Relaxed structures from a DFT study of the C vacancy at the Si core of the 30° Shockley partial in SiC (F-43m)

They can include metastable forms and reference structures, such as a clean host or a free molecule. Learned potentials proposed many of the starting structures, and made any amorphous part.

The defect in the dipole's cell (C287Si288), relaxed in r2SCAN:
575
Lattice="16.4965 -15.1155 0.7512 15.6266 15.1155 -0.6638 0 0 12.3218" pbc="T T T"
C 9.607 7.232 -0.284
Si 20.342 5.346 -0.157
C 20.322 7.226 -0.167
Si 11.403 7.856 -0.202
Si 22.092 7.861 -0.219
C 11.42 9.754 -0.193
C 16.857 2.196 -0.053
Si 13.273 2.824 -0.094
Si 18.622 2.829 -0.073
C 13.223 4.71 -0.148
C 18.574 4.713 -0.12
Si 15.004 5.336 -0.125
C 14.987 7.223 -0.14
Si 16.767 7.85 -0.132
C 16.771 9.736 -0.11
Si 13.218 10.368 -0.121
Si 18.547 10.362 -0.125
C 18.567 12.247 -0.074
C 13.262 12.257 -0.051
Si 11.668 0.3 0.04
Si 16.943 0.31 0.034
Si 15.059 12.896 -0.028
C 9.974 -0.362 0.115
Si 9.988 -2.252 0.23
Si 20.65 -2.188 0.176
C 24.355 -2.722 0.288
Si 8.253 -4.815 0.371
Si 24.334 -4.662 0.361
C 8.273 -2.994 0.362
C 6.462 -5.39 0.457
Si 4.704 -2.233 0.548
Si 26.236 -2.106 0.45
C 4.73 -0.336 0.658
Si 3.041 0.319 0.743
C 31.655 -0.322 0.846
Si 29.889 0.314 0.89
C 3.233 2.211 0.915
Si 5.055 2.822 0.973
C 5.097 4.716 1.056
Si 26.524 2.891 1.175
C 26.549 4.765 1.185
Si 6.904 5.323 1.184
Si 8.709 7.884 1.227
C 7.366 -0.5 1.26
C 8.784 2.146 1.315
C 24.756 2.366 1.301
C 10.525 4.704 1.321
Si 22.997 5.388 1.304
C 22.984 7.257 1.304
Si 10.565 2.811 1.38
Si 21.279 2.845 1.417
C 15.905 4.71 1.424
C 21.239 4.728 1.376
Si 12.313 5.336 1.373
Si 17.679 5.339 1.418
C 12.303 7.229 1.351
C 17.659 7.223 1.405
Si 14.093 7.852 1.395
Si 19.433 7.85 1.382
C 14.105 9.742 1.418
C 19.431 9.731 1.398
Si 15.891 10.369 1.438
C 23.182 -0.298 1.516
C 14.183 2.195 1.47
C 19.523 2.204 1.472
Si 15.954 2.824 1.473
C 15.929 12.26 1.499
Si 17.715 12.895 1.492
C 12.527 -0.325 1.618
C 17.857 -0.317 1.584
Si 9 0.27 1.57
Si 14.283 0.309 1.581
Si 19.618 0.32 1.558
C 14.391 -12.909 1.713
Si 16.176 -12.275 1.678
C 16.227 -10.384 1.737
Si 18.015 -9.755 1.744
Si 16.224 -4.719 1.738
C 16.18 -2.833 1.687
Si 12.611 -2.21 1.706
Si 17.951 -2.202 1.681
Si 12.69 -9.738 1.79
C 12.693 -7.857 1.804
C 18.034 -7.863 1.765
Si 14.466 -7.232 1.769
Si 19.823 -7.235 1.797
C 14.449 -5.347 1.754
C 19.82 -5.342 1.776
Si 10.889 -4.734 1.819
Si 21.611 -4.703 1.819
C 10.857 -2.852 1.782
C 21.587 -2.812 1.753
Si 7.358 -2.302 1.842
Si 23.381 -2.146 1.771
Si 24.823 0.588 1.791
C 23.417 -7.879 1.91
Si 9.137 -7.247 1.905
C 9.126 -5.379 1.913
C 25.218 -5.31 1.943
Si 5.576 -4.762 2.011
C 5.588 -2.891 2.037
Si 27.008 -4.676 2.063
C 27.036 -2.732 2.113
Si 5.794 0.275 2.113
Si 28.852 -2.181 2.23
C 2.177 -0.325 2.274
Si 0.426 0.317 2.321
C 28.902 -0.286 2.38
C 5.986 2.155 2.503
Si 27.143 0.439 2.611
C 27.369 2.3 2.72
Si 7.815 2.747 2.777
C 7.813 4.667 2.76
C 23.877 4.81 2.838
Si 9.606 5.325 2.832
Si 25.661 5.391 2.751
C 9.607 7.237 2.794
Si 23.89 2.957 2.868
C 13.22 4.707 2.93
Si 20.345 5.35 2.921
C 14.988 7.223 2.938
C 20.325 7.231 2.912
Si 11.398 7.873 2.867
Si 16.77 7.851 2.947
Si 22.096 7.87 2.86
C 11.409 9.784 2.871
Si 13.21 10.388 2.948
C 11.483 2.184 2.963
C 16.86 2.197 3.024
C 22.169 2.229 2.962
Si 13.267 2.819 2.987
Si 18.623 2.831 3.004
C 18.577 4.715 2.958
Si 15.004 5.335 2.954
C 16.778 9.74 2.967
Si 18.559 10.367 2.954
C 13.244 12.284 3.013
C 18.599 12.259 3.002
Si 15.044 12.903 3.046
C 15.197 -0.321 3.126
C 20.511 -0.306 3.12
Si 11.586 0.302 3.132
Si 16.952 0.311 3.109
Si 22.261 0.34 3.06
C 17.053 -12.904 3.205
Si 18.851 -12.275 3.213
C 13.515 -2.839 3.245
C 18.867 -2.829 3.244
Si 15.277 -2.205 3.214
C 9.791 -0.342 3.215
Si 13.526 -12.247 3.278
C 13.57 -10.363 3.317
C 18.903 -10.383 3.284
Si 20.701 -9.761 3.336
Si 15.348 -9.743 3.288
C 15.358 -7.856 3.306
Si 17.139 -7.231 3.302
C 11.788 -5.355 3.345
C 17.127 -5.344 3.286
Si 13.555 -4.722 3.295
Si 18.909 -4.716 3.299
Si 9.945 -2.219 3.315
Si 20.647 -2.19 3.256
C 10.034 -7.861 3.42
C 20.723 -7.863 3.351
Si 11.804 -7.233 3.357
Si 22.518 -7.235 3.424
C 22.526 -5.325 3.389
C 24.333 -2.737 3.402
C 6.456 -5.372 3.537
Si 8.219 -4.734 3.457
Si 24.32 -4.667 3.454
C 8.18 -2.816 3.454
Si 4.766 -2.242 3.622
Si 26.165 -2.144 3.706
C 4.941 -0.348 3.712
Si 3.139 0.304 3.802
C 31.616 -0.316 3.911
Si 29.858 0.334 3.973
C 3.257 2.198 3.987
Si 5.07 2.81 4.046
Si 24.736 0.57 4.101
C 5.103 4.709 4.128
C 26.375 -0.292 4.156
Si 26.529 2.945 4.283
C 26.546 4.801 4.284
Si 6.905 5.319 4.261
Si 8.707 7.876 4.309
C 8.75 2.127 4.413
C 24.773 2.391 4.407
C 10.517 4.695 4.402
Si 12.31 5.333 4.449
Si 22.991 5.4 4.394
C 12.3 7.23 4.422
C 22.982 7.265 4.387
C 14.185 2.194 4.546
Si 10.552 2.797 4.466
Si 21.269 2.85 4.501
C 15.906 4.709 4.502
C 21.235 4.733 4.457
Si 17.68 5.338 4.497
C 17.659 7.222 4.484
Si 19.433 7.849 4.462
Si 14.091 7.854 4.469
C 14.103 9.746 4.486
C 19.429 9.729 4.481
Si 15.891 10.371 4.512
C 23.171 -0.271 4.643
Si 14.287 0.308 4.642
Si 19.599 0.321 4.643
C 19.515 2.206 4.553
Si 15.956 2.824 4.551
C 15.93 12.263 4.566
Si 17.718 12.896 4.559
C 12.534 -0.328 4.665
C 17.845 -0.318 4.666
C 14.388 -12.894 4.789
Si 16.175 -12.269 4.758
C 16.228 -10.378 4.817
Si 18.015 -9.75 4.825
C 18.033 -7.86 4.846
C 14.45 -5.343 4.837
Si 16.224 -4.717 4.819
C 10.858 -2.856 4.837
C 16.177 -2.833 4.769
C 21.575 -2.809 4.839
Si 12.612 -2.212 4.773
Si 17.947 -2.202 4.762
Si 8.928 0.262 4.822
Si 12.694 -9.722 4.877
C 12.695 -7.846 4.889
Si 14.469 -7.226 4.852
Si 19.822 -7.234 4.878
C 19.817 -5.341 4.858
Si 10.89 -4.736 4.887
Si 21.606 -4.703 4.902
Si 23.361 -2.139 4.873
C 23.416 -7.885 4.99
Si 9.136 -7.245 4.969
C 9.127 -5.38 4.96
C 25.218 -5.327 5.029
Si 5.574 -4.767 5.103
C 5.577 -2.9 5.149
Si 7.337 -2.296 5.103
Si 27.021 -4.717 5.168
C 27.058 -2.825 5.243
Si 28.872 -2.203 5.33
C 2.188 -0.323 5.313
Si 0.432 0.317 5.372
Si 5.717 0.291 5.365
C 28.996 -0.309 5.518
C 5.953 2.178 5.601
C 7.338 -0.489 5.681
Si 27.247 0.348 5.655
C 27.377 2.241 5.773
C 7.806 4.672 5.843
Si 25.651 5.404 5.841
Si 7.795 2.759 5.868
Si 23.885 2.936 5.941
C 23.873 4.801 5.921
Si 9.604 5.321 5.914
C 9.608 7.227 5.874
Si 22.092 7.864 5.944
C 11.5 2.185 6.041
C 22.156 2.233 6.04
C 13.224 4.709 6.007
C 18.574 4.714 6.04
Si 15.005 5.336 6.031
Si 20.341 5.349 6.004
C 14.987 7.223 6.014
C 20.322 7.228 5.994
Si 16.768 7.85 6.026
Si 11.405 7.851 5.951
C 11.425 9.744 5.96
C 16.772 9.736 6.045
Si 13.22 10.368 6.03
Si 18.549 10.362 6.033
Si 22.241 0.347 6.135
C 16.856 2.196 6.107
Si 13.274 2.824 6.064
Si 18.619 2.83 6.087
C 18.568 12.248 6.082
C 13.27 12.259 6.097
Si 15.068 12.896 6.128
C 15.178 -0.32 6.209
C 20.495 -0.304 6.194
Si 11.669 0.3 6.2
Si 16.94 0.31 6.191
C 17.058 -12.904 6.278
Si 18.856 -12.276 6.287
C 13.504 -2.835 6.327
C 18.858 -2.831 6.325
Si 15.269 -2.205 6.296
Si 20.632 -2.188 6.337
C 9.974 -0.362 6.276
Si 13.525 -12.259 6.356
C 13.567 -10.371 6.399
C 18.905 -10.385 6.359
Si 20.702 -9.768 6.413
Si 15.347 -9.747 6.369
C 15.357 -7.86 6.387
C 20.722 -7.869 6.43
Si 11.799 -7.226 6.441
Si 17.137 -7.234 6.383
C 11.779 -5.347 6.428
C 17.124 -5.346 6.367
Si 13.55 -4.719 6.377
Si 18.905 -4.718 6.38
Si 9.989 -2.252 6.392
C 10.022 -7.841 6.508
Si 22.516 -7.242 6.504
C 22.52 -5.334 6.47
Si 8.254 -4.814 6.534
Si 24.315 -4.683 6.534
C 8.273 -2.993 6.524
C 24.321 -2.76 6.482
C 6.463 -5.388 6.619
Si 4.705 -2.234 6.705
Si 26.149 -2.172 6.784
C 4.73 -0.337 6.814
Si 3.041 0.318 6.899
C 31.681 -0.323 6.998
C 26.298 -0.288 7.14
Si 29.93 0.316 7.052
C 3.232 2.209 7.074
Si 5.054 2.819 7.133
C 5.096 4.712 7.217
Si 26.521 2.898 7.334
Si 6.902 5.317 7.345
C 7.365 -0.501 7.42
C 24.749 2.355 7.449
C 26.543 4.768 7.354
Si 8.708 7.867 7.389
C 8.783 2.144 7.475
Si 10.565 2.807 7.541
C 10.524 4.698 7.481
C 21.234 4.733 7.541
Si 12.315 5.328 7.53
Si 22.991 5.398 7.473
C 12.307 7.215 7.504
C 22.981 7.263 7.472
Si 19.432 7.851 7.543
C 14.182 2.195 7.631
C 19.514 2.205 7.635
Si 15.954 2.824 7.634
Si 21.268 2.85 7.581
C 15.904 4.71 7.584
Si 17.678 5.339 7.579
C 17.657 7.223 7.565
Si 14.094 7.845 7.55
C 14.111 9.733 7.568
C 19.429 9.732 7.559
Si 15.895 10.366 7.595
Si 17.722 12.893 7.65
C 17.844 -0.319 7.748
C 23.086 -0.31 7.668
Si 8.999 0.269 7.731
Si 14.283 0.309 7.743
Si 19.597 0.32 7.721
C 15.939 12.256 7.653
Si 16.182 -12.273 7.838
C 16.174 -2.835 7.848
Si 17.944 -2.204 7.843
C 12.527 -0.325 7.779
Si 24.725 0.532 7.767
C 14.401 -12.904 7.866
C 16.23 -10.383 7.897
Si 18.016 -9.756 7.905
C 18.031 -7.865 7.926
Si 14.465 -7.232 7.931
C 14.447 -5.348 7.916
C 19.811 -5.348 7.937
Si 16.221 -4.72 7.899
C 10.857 -2.852 7.944
C 21.556 -2.825 7.918
Si 12.612 -2.21 7.868
Si 23.334 -2.163 7.937
Si 12.689 -9.736 7.955
C 12.691 -7.856 7.967
Si 19.819 -7.24 7.958
Si 10.889 -4.734 7.983
Si 21.597 -4.714 7.982
Si 7.357 -2.302 8.003
C 23.414 -7.889 8.072
Si 9.135 -7.245 8.075
C 9.125 -5.377 8.079
C 25.221 -5.338 8.106
Si 5.575 -4.761 8.173
Si 27.031 -4.743 8.24
C 5.587 -2.89 8.198
C 27.075 -2.853 8.297
Si 5.792 0.274 8.273
Si 28.889 -2.228 8.397
C 2.189 -0.327 8.434
Si 0.443 0.313 8.482
C 29.031 -0.335 8.563
Si 27.3 0.31 8.665
C 5.985 2.153 8.664
C 27.377 2.21 8.837
Si 7.814 2.743 8.938
C 7.811 4.661 8.922
Si 25.663 5.373 8.921
Si 23.889 2.945 9.016
C 23.876 4.798 8.999
Si 9.605 5.316 8.994
C 9.608 7.221 8.956
Si 11.408 7.837 9.029
Si 22.093 7.871 9.025
C 11.432 9.72 9.033
C 11.483 2.183 9.125
C 22.162 2.224 9.119
Si 13.267 2.818 9.149
C 13.219 4.705 9.092
C 18.574 4.715 9.121
Si 15.003 5.334 9.115
Si 20.342 5.351 9.086
C 14.987 7.222 9.099
C 20.322 7.232 9.075
Si 16.768 7.85 9.109
C 16.776 9.739 9.129
Si 13.223 10.353 9.108
Si 18.557 10.367 9.116
Si 22.224 0.332 9.216
C 16.858 2.197 9.188
Si 18.621 2.831 9.169
C 13.281 12.241 9.168
C 18.598 12.259 9.165
Si 15.067 12.89 9.206
C 15.195 -0.321 9.291
C 20.488 -0.311 9.286
Si 11.586 0.301 9.293
Si 16.95 0.311 9.275
C 17.055 -12.907 9.367
Si 13.525 -12.273 9.429
Si 18.852 -12.277 9.375
C 18.902 -10.386 9.446
Si 15.344 -9.753 9.448
C 17.121 -5.349 9.448
C 13.513 -2.842 9.407
C 18.856 -2.834 9.407
Si 15.275 -2.207 9.377
Si 20.63 -2.196 9.421
C 9.79 -0.343 9.377
C 13.565 -10.383 9.477
Si 20.699 -9.765 9.498
C 15.354 -7.864 9.467
C 20.72 -7.868 9.512
Si 11.802 -7.24 9.521
Si 17.135 -7.237 9.463
C 11.787 -5.36 9.508
C 22.52 -5.335 9.548
Si 13.554 -4.725 9.458
Si 18.903 -4.721 9.461
C 24.328 -2.765 9.545
Si 9.944 -2.219 9.477
C 10.033 -7.874 9.588
Si 22.515 -7.243 9.584
Si 8.217 -4.733 9.62
Si 24.316 -4.689 9.607
C 8.178 -2.816 9.616
C 6.454 -5.37 9.701
Si 4.765 -2.242 9.784
Si 26.182 -2.226 9.823
C 4.942 -0.349 9.875
Si 3.14 0.302 9.967
C 31.658 -0.33 10.08
Si 29.908 0.303 10.132
Si 24.777 0.513 10.125
C 3.256 2.197 10.15
C 26.408 -0.366 10.16
Si 5.069 2.809 10.208
C 5.102 4.708 10.29
Si 26.537 2.848 10.431
C 26.554 4.736 10.442
Si 6.904 5.317 10.422
C 24.776 2.323 10.532
C 22.982 7.257 10.548
Si 8.707 7.868 10.467
C 8.749 2.126 10.575
Si 10.551 2.795 10.629
C 10.516 4.691 10.566
C 21.235 4.728 10.619
Si 12.31 5.327 10.616
Si 22.994 5.39 10.554
C 12.301 7.22 10.593
C 17.657 7.222 10.647
Si 14.091 7.847 10.636
Si 19.431 7.849 10.625
C 19.427 9.729 10.644
C 14.184 2.194 10.709
C 19.518 2.204 10.717
Si 15.955 2.824 10.714
Si 21.273 2.845 10.663
C 15.904 4.709 10.665
Si 17.678 5.338 10.66
C 14.105 9.736 10.657
Si 15.892 10.367 10.678
C 15.933 12.257 10.735
Si 17.72 12.895 10.726
C 12.534 -0.328 10.828
C 17.849 -0.319 10.836
C 23.202 -0.279 10.76
Si 14.286 0.308 10.806
Si 19.606 0.319 10.815
C 14.385 -12.918 10.949
Si 16.171 -12.277 10.921
C 16.176 -2.835 10.932
Si 12.611 -2.214 10.935
Si 17.946 -2.204 10.927
C 16.224 -10.386 10.979
Si 12.69 -9.75 11.037
Si 18.012 -9.754 10.986
C 18.031 -7.863 11.007
Si 14.464 -7.237 11.013
Si 19.821 -7.236 11.039
C 14.447 -5.351 10.999
C 19.817 -5.343 11.018
Si 10.889 -4.739 11.049
Si 16.221 -4.722 10.981
C 10.857 -2.858 10.999
C 21.578 -2.811 10.993
Si 23.368 -2.142 11.011
Si 8.927 0.262 10.984
C 12.691 -7.866 11.05
C 23.415 -7.888 11.15
Si 9.136 -7.251 11.131
C 9.125 -5.384 11.122
Si 21.607 -4.704 11.06
C 25.222 -5.339 11.182
Si 5.571 -4.767 11.266
Si 27.036 -4.765 11.307
C 5.575 -2.899 11.312
C 27.103 -2.91 11.331
Si 7.335 -2.295 11.265
Si 28.908 -2.253 11.464
C 2.192 -0.324 11.483
Si 0.436 0.311 11.544
Si 5.717 0.291 11.528
C 29.032 -0.363 11.648
C 7.338 -0.488 11.844
Si 27.228 0.097 11.769
C 5.953 2.178 11.763
C 27.343 2.106 11.96
Si 7.795 2.76 12.03
C 7.806 4.674 12.004
Si 25.659 5.381 11.991
Si 23.902 2.899 12.087
C 23.884 4.773 12.071
Si 9.604 5.324 12.076
C 11.5 2.185 12.203
C 22.171 2.222 12.197
Si 22.306 0.343 12.288
C 17.055 -12.908 12.442
C 15.18 -0.32 12.372
C 20.538 -0.304 12.36
Si 13.501 -12.314 12.521
Si 18.855 -12.277 12.45
C 18.905 -10.385 12.52
Si 15.337 -9.764 12.53
C 15.352 -7.871 12.548
Si 17.135 -7.238 12.544
C 17.125 -5.349 12.528
Si 13.549 -4.722 12.538
Si 18.908 -4.718 12.541
C 13.504 -2.837 12.488
C 18.869 -2.829 12.486
Si 15.269 -2.205 12.458
C 13.553 -10.406 12.56
Si 20.703 -9.766 12.574
C 20.725 -7.865 12.591
Si 11.798 -7.234 12.599
C 11.778 -5.353 12.587
C 22.532 -5.32 12.626
C 10.024 -7.857 12.661
Si 22.521 -7.235 12.663
